| Crystal | Symmetry | Functional | Fröhlich coupling α of the more strongly coupled carrier, with r2SCAN's phonons |
|---|---|---|---|
| MgZrO3 | R3c | r²SCAN's bands and phonons, by Fröhlich's formula | 6.7 |
| In2Ge2O7 | Fd-3m | r²SCAN's bands and phonons, by Fröhlich's formula | 5.3 |